Relaxed structures from a DFT study of interstitial H in a stack of amorphous HfO2 and amorphous SiO2 between TiN(001) electrodes with 1.7 more O per nm²

They can include metastable forms and reference structures, such as a clean host or a free molecule. Learned potentials proposed many of the starting structures, and made any amorphous part.

A periodic cell (HHf35N65O122Si24Ti65), relaxed in r2SCAN:
312
Lattice="10.79 0 0 0 10.79 0 -0.2897 2.055 31.5144" pbc="T T T"
N 5.551 4.396 0.029
N 0.581 7.704 0.011
N 8.878 9.391 0.041
N 2.259 10.203 0.036
N 6.4 0.273 0.057
N 3.948 1.923 0.06
N 8.071 2.721 0.112
Ti 3.502 3.994 0.15
N 9.715 5.257 0.083
Ti 1.018 5.672 0.143
Ti 5.132 6.47 0.149
N 7.201 6.86 0.079
Ti 2.663 8.12 0.146
N 4.7 8.53 0.065
Ti 4.325 10.61 0.08
Ti 5.978 2.31 0.173
N 8.491 0.664 2.106
Ti 10.564 1.074 2.077
N 1.826 1.492 2.086
Ti 3.875 1.883 2.139
N 5.994 2.317 2.135
Ti 8.127 2.728 2.128
N 10.143 3.153 2.093
Ti 1.387 3.517 2.135
N 3.492 3.979 2.128
N 7.646 4.803 2.113
Ti 9.683 5.227 2.127
N 0.992 5.643 2.114
Ti 3.068 6.055 2.133
N 5.158 6.475 2.129
Ti 7.263 6.9 2.132
N 9.3 7.31 2.1
Ti 0.533 7.748 2.141
N 2.649 8.141 2.121
N 6.825 8.963 2.098
Ti 8.892 9.389 2.115
N 0.167 9.804 2.076
Ti 2.219 10.249 2.119
N 4.327 10.623 2.124
Ti 6.431 0.24 2.152
Ti 5.61 4.403 2.168
Ti 4.759 8.565 2.157
N 10.554 1.08 4.237
Ti 5.991 2.308 4.23
N 1.411 3.562 4.237
Ti 3.484 3.981 4.231
N 5.574 4.394 4.248
N 9.715 5.226 4.238
Ti 1.008 5.651 4.212
Ti 5.146 6.473 4.232
N 0.586 7.725 4.232
Ti 2.658 8.132 4.238
Ti 6.834 8.969 4.232
N 8.894 9.377 4.229
Ti 4.325 10.624 4.249
Ti 8.481 0.666 4.301
Ti 1.834 1.488 4.295
N 3.901 1.904 4.258
N 8.066 2.731 4.251
Ti 10.13 3.144 4.286
Ti 7.653 4.801 4.278
N 3.076 6.058 4.256
N 7.236 6.883 4.252
Ti 9.306 7.299 4.279
N 4.75 8.546 4.25
Ti 0.171 9.8 4.255
N 2.245 10.215 4.254
N 6.411 11.029 4.251
Ti 1.387 3.572 6.349
N 3.482 3.985 6.336
Ti 5.572 4.401 6.326
Ti 9.714 5.228 6.335
N 5.162 6.469 6.34
Ti 0.587 7.722 6.328
Ti 4.773 8.536 6.339
Ti 8.899 9.363 6.341
Ti 6.413 11.003 6.347
N 8.479 0.654 6.384
Ti 10.558 1.064 6.377
N 1.825 1.492 6.381
Ti 3.898 1.917 6.407
N 5.983 2.309 6.351
Ti 8.05 2.736 6.381
N 10.121 3.145 6.397
N 7.643 4.803 6.381
N 1 5.649 6.36
Ti 3.094 6.057 6.397
Ti 7.226 6.88 6.389
N 9.31 7.294 6.392
N 2.674 8.134 6.352
N 6.833 8.955 6.405
N 0.178 9.79 6.381
Ti 2.247 10.203 6.391
N 4.33 10.615 6.371
Ti 1.774 1.521 8.438
Ti 5.975 2.319 8.434
Ti 3.465 4.01 8.388
N 5.548 4.391 8.372
N 9.723 5.212 8.423
Ti 5.185 6.482 8.413
N 0.597 7.721 8.435
Ti 2.675 8.138 8.433
N 4.79 8.556 8.413
N 8.915 9.36 8.42
Ti 4.38 10.543 8.38
Ti 8.455 0.618 8.451
N 3.886 1.896 8.522
Ti 10.127 3.198 8.455
N 1.377 3.598 8.451
Ti 7.634 4.746 8.473
Ti 0.955 5.673 8.467
Ti 9.36 7.281 8.487
Ti 0.164 9.732 8.464
N 6.395 11.009 8.47
N 10.553 1.07 8.55
N 8.046 2.713 8.6
N 3.095 6.058 8.554
N 7.248 6.869 8.562
Ti 6.866 9.013 8.601
N 2.286 10.203 8.635
O 5.88 2.424 10.437
O 2.89 8.039 10.44
O 7.599 4.724 10.495
O 5.215 6.434 10.511
O 0.255 9.865 10.473
O 8.537 11.434 10.488
O 1.701 1.855 10.571
O 3.17 3.993 10.562
O 1.047 5.786 10.552
O 9.248 7.078 10.561
O 7.165 8.864 10.616
Hf 3.878 2.045 10.669
O 10.101 3.015 10.665
Hf 3.287 6.096 10.762
Hf 7.201 6.739 10.786
Hf 7.799 2.711 11.007
Hf 10.61 0.981 11.089
Hf 2.139 9.715 11.185
O 3.926 10.799 11.236
Hf 1.044 3.92 11.399
Hf 10.468 7.029 12.09
Hf 7.929 10.13 12.08
O 6.84 1.137 12.477
O 1.384 8.105 12.46
O 1.26 11.056 12.516
O 10.538 4.996 12.638
O 2.584 5.449 12.62
O 9.423 1.169 12.696
O 4.113 2.187 12.666
O 9.412 8.836 12.771
O 7.942 3.509 12.887
O 7.16 6.64 12.881
O 6.129 9.513 12.943
O 5.116 4.57 13.05
Hf 4.905 11.162 13.224
O 1.505 2.991 13.287
O 4.192 7.567 13.505
Hf 3.435 3.848 13.818
Hf 6.793 4.831 13.902
Hf 2.36 7.127 13.947
Hf 8.045 1.752 14.134
Hf 6.015 7.888 14.15
O 10.235 6.918 14.19
O 3.262 10.352 14.222
Hf 1.753 1.074 14.312
O 8.228 10.429 14.397
Hf 10.463 4.827 14.693
Hf 9.806 8.943 14.837
O 5.919 11.627 14.933
O 3.471 2.06 14.958
O 1.665 5.497 14.98
O 0.16 10.742 15.026
O 9.595 2.948 15.088
O 6.743 3.187 15.207
O 6.049 6.196 15.329
O 1.535 8.38 15.355
O 7.855 8.216 15.488
O 4.251 4.218 15.638
O 8.481 5.208 15.603
O 5.343 9.133 15.674
O 1.2 2.068 16.229
O 3.426 7.118 16.186
Hf 3.373 9.318 16.163
Hf 7.031 10.288 16.229
O 8.162 1.392 16.277
Hf 4.991 2.26 16.251
Hf 10.215 1.095 16.596
O 0.052 5.098 16.74
O 10.149 7.687 16.744
Hf 8.104 3.429 16.857
Hf 4.753 5.722 16.868
Hf 1.4 6.677 16.866
Hf 8.225 6.797 16.934
O 9.199 10.028 16.908
O 3.145 11.146 16.853
H 2.705 5.114 17.423
O 6.13 3.956 17.49
O 5.995 11.626 17.498
O 9.83 2.743 17.803
O 6.405 6.79 17.831
Hf 2.148 1.652 17.983
O 1.451 8.523 18.009
O 4.011 2.652 18.11
O 6.852 9.367 18.125
O 0.516 11.091 18.146
O 3.997 9.125 18.201
O 8.584 5.023 18.261
Hf 10.243 9.075 18.364
Hf -0.171 4.383 18.595
O 4.144 6.283 18.746
O 1.072 6.095 18.857
O 7.525 2.158 19.026
O 8.899 7.531 18.987
O 1.581 3.424 19.059
Hf 5.343 7.984 19.207
Hf 5.797 3.082 19.269
Hf 7.007 10.98 19.286
Hf 2.674 5.117 19.61
Hf 2.475 9.268 19.597
O 8.985 10.352 19.881
O 2.752 11.384 19.863
O 5.333 12.048 20.133
Hf 8.232 6.004 20.152
O 0.424 9.252 20.32
O 4.495 4.408 20.492
O 3.612 8.062 20.493
O 6.945 4.319 20.566
O 9.98 4.798 20.576
O 6.157 6.639 20.628
O 6.218 9.453 20.604
Si 3.929 11.782 20.918
Si 10.026 10.065 21.123
Si 5.712 5.195 21.241
O 1.676 5.146 21.375
O 4.153 10.44 21.785
O -0.137 11.365 21.828
O 3.725 2.256 21.911
Si 0.248 4.6 21.88
O 8.35 6.388 22.035
Si 5.673 9.897 22.064
O 0.376 3.031 22.261
O 9.321 9.15 22.263
O 6.587 11.171 22.523
O 5.611 5.123 22.834
Si 0.462 1.586 22.942
O 10.345 5.267 23.189
O 5.666 8.798 23.237
O 1.991 11.952 23.311
Si 3.377 1.962 23.501
O 6.65 2.831 23.518
Si 8.908 5.979 23.481
O 0.672 8.53 23.599
Si 9.843 8.71 23.746
Si 6.268 12.087 23.843
Si 6.387 4.347 24.047
O 3.218 9.25 24.05
O 4.657 11.959 24.118
O 7.822 5.064 24.279
O 9.152 7.359 24.277
O 10.491 12.226 24.36
O 3.169 3.24 24.463
Si 4.644 8.606 24.473
Si 1.781 8.937 24.713
O 4.358 7.046 24.796
O 9.557 9.854 24.842
O 7.104 11.499 25.055
O 5.413 4.284 25.347
O 1.262 10.27 25.449
Si -0.202 10.972 25.409
Si 3.864 3.956 25.762
O 1.977 7.706 25.757
O 5.171 9.227 25.878
Si 3.311 6.831 26.041
O 2.99 5.277 26.078
Si 7.187 11.598 26.673
O 10.269 11.424 26.894
O 7.905 2.223 26.969
O 3.781 3.157 27.155
O 7.897 10.227 27.163
O 5.658 11.755 27.202
O 4.019 7.406 27.393
Si 4.941 8.751 27.435
O 8.227 4.819 27.596
O 8.687 7.508 27.617
O 1.728 12.461 27.642
O 10.209 3.042 27.856
Si 8.604 3.28 27.984
Si 0.145 12.39 28.016
Si 7.926 8.895 28.112
O 6.338 8.486 28.164
O 4.186 9.917 28.295
Si 2.859 2.572 28.366
Si 8.55 6.133 28.529
Si 5.025 11.296 28.617
O 3.957 12.418 29.213
O 2.113 3.532 29.409
O 9.814 5.647 29.446
O 8.107 2.917 29.477
O 8.689 9.287 29.479
O -0.07 11.795 29.482
O 7.355 6.499 29.565
O 6.257 11.063 29.593
Ti 8.166 2.754 31.29
Ti 1.628 3.565 31.267
Ti 9.906 5.258 31.263
Ti 8.972 9.337 31.284
Ti -0.115 11.829 31.325
Ti 7.305 6.831 31.372
Ti 6.52 11.045 31.446
N 10.289 3.171 31.51
N 1.148 5.625 31.508
N 2.786 8.114 31.5

A periodic cell (HHf35N65O122Si24Ti65), relaxed in r2SCAN:
312
Lattice="10.79 0 0 0 10.79 0 -0.2897 2.055 31.5144" pbc="T T T"
N 6.394 0.303 0.036
N 3.939 1.948 0.032
N 5.543 4.422 0.002
N 4.694 8.558 0.041
N 8.871 9.415 0.024
N 2.254 10.229 0.02
Ti 5.972 2.334 0.146
N 8.066 2.747 0.089
Ti 3.496 4.019 0.12
N 9.707 5.283 0.055
Ti 1.012 5.699 0.115
Ti 5.125 6.497 0.119
N 7.194 6.886 0.054
Ti 2.658 8.146 0.119
Ti 4.315 10.64 0.054
Ti 6.425 0.267 2.128
N 8.485 0.69 2.083
Ti 10.558 1.103 2.058
N 1.821 1.518 2.062
Ti 3.869 1.909 2.112
N 5.988 2.342 2.108
Ti 8.12 2.753 2.103
N 10.137 3.18 2.068
Ti 1.381 3.543 2.107
N 3.486 4.004 2.098
Ti 5.603 4.428 2.139
N 7.64 4.828 2.086
Ti 9.678 5.251 2.099
N 0.987 5.667 2.085
Ti 3.063 6.079 2.103
N 5.152 6.501 2.098
Ti 7.258 6.923 2.107
N 9.294 7.334 2.074
Ti 0.528 7.77 2.115
N 2.643 8.165 2.092
Ti 4.752 8.591 2.129
N 6.819 8.989 2.074
Ti 8.885 9.414 2.093
N 0.162 9.829 2.056
Ti 2.216 10.275 2.095
N 4.321 10.648 2.1
N 10.549 1.104 4.213
N 3.896 1.928 4.231
Ti 5.985 2.332 4.202
N 8.06 2.755 4.224
N 1.406 3.585 4.207
Ti 3.479 4.004 4.201
N 5.569 4.417 4.218
Ti 7.649 4.824 4.248
N 9.71 5.249 4.208
Ti 1.002 5.675 4.184
N 3.072 6.082 4.22
Ti 5.143 6.496 4.202
N 7.232 6.906 4.222
N 0.581 7.748 4.203
Ti 2.655 8.157 4.208
N 4.747 8.571 4.22
Ti 6.829 8.993 4.198
N 8.889 9.401 4.203
Ti 0.166 9.824 4.228
N 2.241 10.239 4.23
Ti 4.321 10.649 4.226
N 6.406 11.052 4.224
Ti 8.476 0.689 4.274
Ti 1.83 1.511 4.27
Ti 10.125 3.167 4.26
Ti 9.301 7.323 4.252
Ti 10.551 1.085 6.349
N 5.98 2.331 6.323
Ti 1.383 3.593 6.317
N 3.479 4.007 6.301
Ti 5.572 4.422 6.294
Ti 9.706 5.248 6.303
N 0.995 5.67 6.322
N 5.161 6.491 6.304
Ti 0.581 7.745 6.295
N 2.672 8.158 6.313
Ti 4.776 8.562 6.305
Ti 8.89 9.386 6.311
N 4.327 10.638 6.344
Ti 6.41 11.025 6.319
N 8.475 0.676 6.357
N 1.822 1.514 6.352
Ti 3.897 1.938 6.377
Ti 8.046 2.757 6.353
N 10.117 3.166 6.368
N 7.64 4.826 6.353
Ti 3.093 6.081 6.356
Ti 7.223 6.903 6.35
N 9.305 7.316 6.361
N 6.831 8.976 6.375
N 0.173 9.812 6.352
Ti 2.245 10.225 6.369
Ti 3.464 4.026 8.349
N 5.547 4.412 8.343
Ti 8.439 0.637 8.426
Ti 1.779 1.555 8.406
Ti 5.968 2.349 8.402
Ti 10.121 3.219 8.419
N 1.372 3.622 8.421
Ti 7.634 4.772 8.447
N 9.72 5.232 8.391
Ti 0.948 5.695 8.413
Ti 5.203 6.506 8.37
N 0.595 7.74 8.402
Ti 2.683 8.154 8.383
N 4.8 8.576 8.37
N 8.905 9.379 8.392
Ti 0.149 9.742 8.431
Ti 4.393 10.57 8.355
N 6.394 11.029 8.441
N 10.549 1.09 8.525
N 3.887 1.919 8.497
N 3.096 6.08 8.479
N 7.245 6.889 8.538
Ti 9.341 7.296 8.457
N 8.041 2.737 8.571
Ti 6.865 9.023 8.601
N 2.287 10.221 8.637
O 5.881 2.441 10.42
O 2.964 8.082 10.371
O 0.225 9.863 10.425
O 1.711 1.87 10.511
O 3.16 4.014 10.525
O 7.598 4.737 10.475
O 1.066 5.823 10.51
O 5.227 6.452 10.476
O 9.224 7.082 10.506
O 8.505 11.466 10.451
O 10.103 3.028 10.644
O 7.146 8.871 10.603
Hf 3.886 2.072 10.657
Hf 3.291 6.121 10.655
Hf 7.198 6.741 10.819
Hf 10.616 0.975 11.001
Hf 7.787 2.729 10.978
Hf 2.188 9.789 11.025
O 3.987 10.833 11.175
Hf 1.04 3.936 11.336
Hf 10.534 7.083 11.972
Hf 7.928 10.137 12.081
O 1.441 8.209 12.29
O 1.323 11.105 12.421
O 6.87 1.149 12.507
O 9.467 1.029 12.627
O 10.602 5.067 12.588
O 2.782 5.589 12.565
O 4.086 2.198 12.658
O 9.364 8.768 12.724
O 8.029 3.479 12.879
O 7.123 6.62 12.896
O 6.11 9.472 12.984
O 5.254 4.522 13.114
O 1.558 3.109 13.238
Hf 4.985 11.224 13.228
Hf 3.504 3.951 13.822
Hf 2.204 7.163 13.842
Hf 6.947 4.774 14.008
Hf 8.278 1.775 14.115
O -0.093 7.082 14.069
O 4.118 7.684 14.126
Hf 1.798 1.101 14.226
Hf 6.113 7.872 14.244
O 3.304 10.402 14.194
O 8.24 10.41 14.345
Hf -0.12 4.606 14.637
O 10.028 2.715 14.801
Hf 9.851 8.883 14.773
O 1.899 5.458 14.9
O 0.259 10.61 14.922
O 3.489 2.121 14.977
O 5.902 11.622 15.005
O 8.8 5.295 15.195
O 6.973 3.186 15.371
O 7.958 8.162 15.422
O 6.333 6.159 15.511
O 1.745 8.24 15.504
O 4.452 4.256 15.598
O 5.584 9.119 15.819
Hf 3.552 9.177 15.945
O 8.405 1.327 16.143
Hf 5.053 2.343 16.23
Hf 7.191 10.345 16.235
O 1.375 1.805 16.268
Hf 10.377 11.726 16.565
O 0.295 4.852 16.667
Hf 8.244 6.537 16.707
O 10.148 7.474 16.747
O 9.286 9.897 16.809
Hf 1.6 6.532 16.905
O 3.634 7.275 16.861
Hf 4.776 5.642 17.013
H 2.84 5.126 17.051
O 3.343 10.726 17.061
Hf 7.885 2.934 17.406
O 6.457 1.164 17.503
O 6.063 3.925 17.602
O 9.818 2.482 17.871
O 4.03 2.428 18.019
O 6.498 6.719 17.979
Hf 2.256 1.346 18.053
O 8.678 4.875 18.098
O 0.551 10.825 18.106
O 1.417 8.274 18.212
O 6.984 9.646 18.233
Hf 10.251 8.894 18.316
Hf 0.087 4.101 18.514
O 4.224 5.128 18.877
O 1.314 5.765 18.859
O 4.173 8.841 19.012
O 1.544 2.964 19.059
O 8.832 7.511 19.075
O 7.37 2.478 19.349
Hf 5.941 8.18 19.257
Hf 5.319 3.392 19.413
Hf 7.049 11.262 19.482
Hf 2.357 8.991 19.804
Hf 8.392 5.79 20.007
O 2.669 11.151 19.958
O 5.199 1.33 20.142
O 8.937 10.693 20.071
Hf 2.725 5.537 20.284
O 0.215 9.164 20.316
O 10.028 4.633 20.476
O 6.711 4.691 20.458
O 5.626 6.958 20.846
O 2.661 7.389 20.838
O 6.494 9.573 20.751
Si 3.865 11.622 20.945
O 4.376 4.477 21.158
Si 9.966 10.084 21.181
Si 5.642 5.473 21.462
O 1.592 4.695 21.642
O 4.207 10.241 21.727
O 3.56 2.062 21.941
Si 0.071 4.364 21.924
O 8.265 6.224 21.922
O 0.099 11.13 21.988
Si 5.759 9.914 22.148
O -0.135 2.828 22.325
O 9.19 9.205 22.316
O 6.499 11.301 22.563
O 10.269 5.237 23.137
O 5.798 5.426 23.055
Si 0.316 12.289 23.087
Si 8.823 5.914 23.41
O 5.703 8.87 23.367
Si 3.31 2.037 23.562
O 6.44 2.921 23.564
O 0.572 8.463 23.598
O 1.837 12.217 23.622
Si 9.742 8.665 23.753
Si 6.141 12.165 23.901
O 3.143 9.215 24.015
Si 6.398 4.428 24.178
O 9.01 7.308 24.179
O 4.541 11.949 24.177
O 3.323 3.409 24.411
O 7.915 4.951 24.353
O 10.251 12.068 24.434
Si 4.586 8.655 24.52
Si 1.702 8.888 24.686
O 4.335 7.094 24.871
O 9.472 9.685 24.971
O 7.025 11.558 25.068
O 1.184 10.218 25.426
O 5.468 4.396 25.511
Si 10.477 10.845 25.488
Si 3.901 4.028 25.808
O 1.914 7.684 25.754
O 5.036 9.313 25.932
Si 3.268 6.867 26.095
O 2.988 5.309 26.166
Si 7.125 11.63 26.684
O 7.872 2.237 26.972
O 10.247 11.324 26.98
O 3.749 3.146 27.142
O 7.824 10.247 27.152
O 5.601 11.795 27.219
O 3.929 7.471 27.456
Si 4.866 8.803 27.484
O 8.23 4.833 27.574
O 8.638 7.531 27.59
O 1.714 12.441 27.651
O 10.2 3.019 27.802
Si 8.603 3.293 27.962
Si 0.129 12.37 28.019
Si 7.875 8.913 28.096
O 6.284 8.508 28.165
Si 2.827 2.587 28.36
O 4.148 9.964 28.376
Si 8.533 6.153 28.501
Si 5.001 11.342 28.648
O 3.939 12.47 29.238
O 2.073 3.558 29.386
O 9.804 5.679 29.418
O 8.122 2.945 29.463
O 7.338 6.512 29.542
O 8.661 9.307 29.451
O -0.082 11.828 29.501
O 6.263 11.111 29.583
Ti 1.612 3.593 31.247
Ti 9.898 5.286 31.234
Ti 8.165 2.783 31.273
Ti 7.296 6.855 31.348
Ti 8.961 9.361 31.253
Ti -0.124 11.853 31.332
Ti 6.519 11.075 31.437
N 10.283 3.201 31.495
N 1.14 5.651 31.482
N 2.78 8.141 31.47
N 0.284 9.782 31.504

A periodic cell (Hf35N65O122Si24Ti65), relaxed in r2SCAN:
311
Lattice="10.79 0 0 0 10.79 0 -0.2897 2.055 31.5144" pbc="T T T"
N 5.586 4.438 0.029
N 0.616 7.743 0.007
N 8.908 9.429 0.039
N 2.292 10.24 0.039
N 6.434 0.313 0.052
N 3.982 1.965 0.052
N 8.111 2.762 0.107
N 9.751 5.296 0.072
Ti 1.053 5.714 0.143
N 7.236 6.901 0.074
Ti 2.698 8.164 0.148
N 4.735 8.571 0.066
Ti 4.36 10.653 0.087
Ti 6.014 2.353 0.171
Ti 3.539 4.032 0.15
Ti 5.169 6.511 0.151
N 8.53 0.709 2.106
Ti 10.601 1.122 2.08
N 1.865 1.537 2.089
Ti 3.916 1.929 2.138
N 6.034 2.361 2.135
Ti 8.168 2.771 2.123
N 10.183 3.197 2.095
Ti 1.425 3.561 2.133
N 3.531 4.023 2.129
N 7.687 4.846 2.111
Ti 9.724 5.269 2.127
N 1.031 5.687 2.115
Ti 3.107 6.097 2.136
N 5.197 6.519 2.126
Ti 7.304 6.943 2.129
N 9.339 7.353 2.094
Ti 0.57 7.791 2.137
N 2.687 8.185 2.119
N 6.865 9.008 2.097
Ti 8.929 9.431 2.114
N 0.205 9.848 2.079
Ti 2.258 10.294 2.121
N 4.366 10.668 2.125
Ti 6.471 0.285 2.15
Ti 5.653 4.445 2.168
Ti 4.798 8.612 2.157
N 6.456 0.288 4.247
N 10.599 1.129 4.248
Ti 6.036 2.356 4.229
N 1.456 3.61 4.244
Ti 3.528 4.026 4.235
N 5.618 4.441 4.246
N 9.761 5.273 4.238
Ti 1.054 5.696 4.213
N 3.122 6.105 4.249
Ti 5.193 6.519 4.224
N 7.282 6.929 4.248
N 0.63 7.773 4.229
Ti 2.701 8.181 4.236
N 4.794 8.594 4.243
Ti 6.878 9.018 4.237
N 8.939 9.425 4.228
Ti 4.368 10.678 4.247
Ti 8.526 0.714 4.303
Ti 1.877 1.54 4.3
N 3.945 1.954 4.264
N 8.111 2.779 4.255
Ti 10.177 3.191 4.293
Ti 7.699 4.847 4.277
Ti 9.351 7.346 4.274
Ti 0.215 9.851 4.26
N 2.289 10.265 4.259
N 6.03 2.363 6.345
N 3.532 4.04 6.348
Ti 5.619 4.45 6.321
Ti 9.77 5.278 6.337
N 5.211 6.519 6.338
Ti 0.639 7.775 6.326
N 2.724 8.186 6.334
Ti 4.818 8.586 6.322
Ti 8.956 9.414 6.341
Ti 6.462 11.062 6.344
N 8.529 0.704 6.387
Ti 10.607 1.115 6.396
N 1.875 1.548 6.394
Ti 3.946 1.972 6.425
Ti 8.102 2.792 6.405
N 10.176 3.197 6.402
Ti 1.443 3.624 6.365
N 7.695 4.855 6.368
N 1.054 5.7 6.36
Ti 3.147 6.111 6.374
Ti 7.278 6.924 6.385
N 9.362 7.344 6.385
N 6.884 9.006 6.392
N 0.226 9.843 6.38
Ti 2.292 10.262 6.397
N 4.378 10.669 6.365
Ti 6.008 2.365 8.417
Ti 10.197 3.266 8.45
Ti 3.518 4.108 8.408
N 5.602 4.447 8.374
Ti 7.675 4.831 8.438
N 9.785 5.269 8.425
Ti 5.21 6.52 8.417
N 0.659 7.774 8.438
Ti 2.738 8.168 8.4
N 4.844 8.607 8.388
N 8.964 9.406 8.429
Ti 4.442 10.598 8.361
Ti 8.492 0.644 8.454
Ti 1.844 1.595 8.454
N 1.438 3.664 8.5
Ti 1.047 5.741 8.454
Ti 9.425 7.331 8.473
Ti 6.904 9.05 8.529
Ti 0.212 9.78 8.46
N 6.439 11.062 8.466
N 10.609 1.118 8.597
N 3.934 1.961 8.554
N 8.101 2.774 8.595
N 3.152 6.125 8.554
N 7.298 6.925 8.556
N 2.351 10.26 8.691
O 3.026 8.124 10.352
O 8.542 0.69 10.511
O 5.953 2.451 10.453
O 7.667 4.803 10.51
O 5.289 6.417 10.48
O 9.325 7.114 10.544
O 0.296 9.875 10.492
O 1.767 1.954 10.628
O 3.26 4.13 10.641
O 1.168 5.891 10.608
O 7.141 8.912 10.644
Hf 3.953 2.153 10.692
O 10.167 3.061 10.7
Hf 7.878 2.817 10.81
Hf 7.276 6.821 10.759
Hf 10.637 0.996 11.025
Hf 3.412 6.296 11.035
Hf 2.235 9.764 11.091
Hf 1.151 3.976 11.358
O 3.963 10.918 11.355
Hf 10.654 7.075 12
Hf 7.878 10.102 12.098
O 1.578 8.157 12.366
O 1.338 11.099 12.498
O 6.814 1.024 12.624
O 10.594 5.08 12.642
O 9.513 0.943 12.707
O 4.351 2.39 12.67
O 9.368 8.699 12.716
O 8.05 3.375 12.812
O 2.561 5.385 12.781
O 4.069 7.454 12.828
O 7.096 6.67 12.861
O 6.023 9.423 13.118
Hf 4.912 11.215 13.28
O 1.492 3.073 13.366
O 5.206 4.836 13.481
Hf 3.548 3.835 13.877
Hf 7.138 4.794 13.87
Hf 2.382 7.095 14.009
Hf 5.669 7.617 14.007
Hf 8.238 1.727 14.076
O 0.151 7.211 14.176
Hf 1.627 1.078 14.269
O 3.226 10.245 14.334
O 8.223 10.347 14.357
Hf -0.075 4.488 14.576
Hf 9.755 8.866 14.69
O 3.428 1.906 14.799
O 8.886 5.424 14.846
O 10.049 2.599 14.868
O 0.196 10.507 15.076
O 5.799 11.56 15.108
O 1.73 5.414 15.233
O 4.111 6.81 15.315
O 7.097 3.294 15.352
O 6.588 6.072 15.52
O 7.977 8.194 15.563
O 5.431 8.961 15.729
O 2.042 8.163 15.834
O 4.154 3.979 15.861
O 8.286 1.246 16.097
Hf 7.107 10.163 16.128
Hf 3.575 9.424 16.183
O 1.276 1.88 16.39
Hf 4.695 2.009 16.415
Hf 8.414 6.433 16.595
Hf 10.263 11.706 16.602
O 10.415 5.164 16.7
Hf 5.023 5.581 16.688
O 10.144 7.763 16.669
Hf 1.064 6.652 16.82
O 3.477 11.244 16.981
O 9.03 10.072 17.192
Hf 7.723 2.811 17.319
O 6.295 11.827 17.518
O 5.903 3.804 17.707
O 9.683 2.476 17.81
O 6.654 6.623 18.002
O 6.615 9.376 18.124
O 0.625 10.728 18.121
Hf 2.041 1.515 18.23
O 8.421 4.722 18.151
O 4.062 6.343 18.298
O 3.793 9.028 18.344
O 3.809 2.562 18.357
O 1.413 5.435 18.436
O 1.191 8.042 18.434
Hf 10.545 4.136 18.549
Hf 10.095 8.979 18.488
O 9.025 7.343 19.007
Hf 5.417 7.924 18.993
O 1.12 2.909 19.231
O 7.357 2.172 19.337
Hf 6.948 10.923 19.36
Hf 5.465 3.023 19.485
Hf 2.254 9.109 19.703
Hf 2.705 5.761 19.913
Hf 8.018 5.883 19.894
O 8.868 10.311 19.957
O 2.586 11.205 20.008
O 5.184 11.832 20.094
O 9.826 4.69 20.431
O 4.253 4.572 20.522
O 0.288 9.255 20.468
O 6.682 4.317 20.618
O 5.881 6.694 20.582
O 3.107 7.584 20.559
O 6.169 9.331 20.6
Si 3.832 11.575 20.968
Si 9.897 10.091 21.222
O 1.413 5.256 21.32
Si 5.546 5.281 21.285
Si 0.033 4.581 21.794
O 8.115 6.324 21.827
O 4.065 10.183 21.753
O 10.498 11.434 21.844
O 3.761 2.112 21.904
Si 5.626 9.748 22.072
O 0.283 3.07 22.309
O 9.175 9.209 22.356
O 6.45 11.088 22.519
O 5.396 5.145 22.862
Si 0.361 1.612 22.964
O 10.114 5.295 23.051
Si 8.668 5.988 23.298
O 5.605 8.677 23.263
O 1.906 11.961 23.252
O 6.421 2.788 23.448
Si 3.313 1.911 23.507
O 0.532 8.414 23.654
Si 9.71 8.669 23.8
Si 6.145 12.028 23.841
Si 6.228 4.31 24.01
O 3.116 9.116 24.005
O 7.663 5.023 24.141
O 4.539 11.839 24.138
O 8.897 7.335 24.159
O 3.132 3.208 24.444
O 10.429 12.186 24.391
Si 4.553 8.53 24.493
Si 1.687 8.849 24.719
O 4.288 6.978 24.849
O 9.496 9.794 24.926
O 7.045 11.524 25.038
O 5.337 4.257 25.356
O 1.221 10.229 25.4
Si 10.543 10.928 25.441
Si 3.794 3.92 25.778
O 1.907 7.659 25.8
O 5.055 9.207 25.873
O 2.911 5.231 26.111
Si 3.242 6.787 26.102
Si 7.15 11.608 26.672
O 10.268 11.38 26.928
O 7.875 2.229 26.962
O 7.86 10.231 27.139
O 3.751 3.109 27.151
O 5.619 11.741 27.193
O 3.966 7.388 27.43
Si 4.896 8.736 27.451
O 8.232 4.832 27.587
O 8.684 7.523 27.596
O 1.715 12.44 27.651
O 10.198 3.029 27.808
Si 8.598 3.287 27.974
Si 0.132 12.385 28.03
O 6.32 8.475 28.12
Si 7.911 8.902 28.103
O 4.173 9.908 28.324
Si 2.838 2.552 28.389
Si 8.561 6.148 28.523
Si 5.019 11.29 28.632
O 3.951 12.411 29.223
O 2.113 3.54 29.408
O 9.834 5.67 29.428
O 8.125 2.935 29.472
O 8.68 9.31 29.459
O -0.076 11.822 29.5
O 7.373 6.53 29.559
O 6.272 11.078 29.58
Ti 8.202 2.793 31.296
Ti 1.656 3.602 31.291
Ti 9.939 5.3 31.257
Ti 8.997 9.374 31.274
Ti 7.343 6.871 31.376
Ti 6.553 11.088 31.448
Ti -0.085 11.865 31.351
N 10.321 3.213 31.511
N 1.183 5.667 31.505
N 2.823 8.156 31.5
